Si₃C (P4̄m2), under biaxial strain of +1.6% in the (001) plane | r²SCAN | mean atomic volume: 15 Å³/atom
Pb₄CdSTe₄ (R3̄m), [11̄00] axis strained uniaxially by +1% | MACE-MPA-0 (machine-learned potential) | mean atomic volume: 32 Å³/atom